SrAu<sub>9</sub>Zn<sub>2</sub> (I4<sub>1</sub>/amd) was studied in r²SCAN, where its shortest Au–Au distance equals 2.71 Å, its shortest Au–Zn bond length equals 2.72 Å and its shortest Sr–Au bond length equals 3.44 Å.

In8Bi3 (C2/m) was studied in r²SCAN+rVV10, where its shortest In–Bi bond length equals 3.23 Å and its shortest In–In distance equals 3.26 Å.

Sc<sub>6</sub>ON<sub>5</sub> (C2/m) was studied in r²SCAN, where its shortest Sc–N bond length equals 2.20 Å and its shortest Sc–O bond length equals 2.28 Å.

LiSrScCl6 (P-31c) was studied in r²SCAN+rVV10, where its shortest Sc–Cl bond length equals 2.49 Å, its shortest Li–Cl bond length equals 2.54 Å and its shortest Sr–Cl bond length equals 2.89 Å.

Within r²SCAN, Ca<sub>3</sub>PdAg<sub>3</sub> (C2/m) is found to have a shortest Pd–Ag bond length of 2.72 Å, a shortest Ag–Ag distance of 2.79 Å, a shortest Ca–Pd bond length of 2.99 Å and a shortest Ca–Ag bond length of 3.08 Å.

Cs<sub>2</sub>SrPu<sub>3</sub>O<sub>12</sub> (P-1) was studied in r²SCAN+U, where its shortest Pu–O bond length equals 1.78 Å, its shortest Sr–O bond length equals 2.67 Å and its shortest Cs–O bond length equals 2.93 Å.

Within r²SCAN, Mg<sub>2</sub>Zn<sub>2</sub>Ga<sub>3</sub> (C2/m) is found to have a shortest Zn–Zn distance of 2.43 Å, a shortest Zn–Ga bond length of 2.53 Å and a shortest Mg–Zn bond length of 2.78 Å.

Mg<sub>3</sub>NbFe<sub>8</sub> (R3m) was studied in r²SCAN, where its shortest Fe–Fe distance equals 2.44 Å, its shortest Mg–Fe bond length equals 2.86 Å and its shortest Nb–Fe bond length equals 2.86 Å.